{"compound": "Al3As3GaIn2P3", "space_group": "Cm", "method": "revPBE+D3(BJ)", "mixing energy relative to AlGaPAs and AlInPAs in the R3m structure [meV/atom]": -3.261}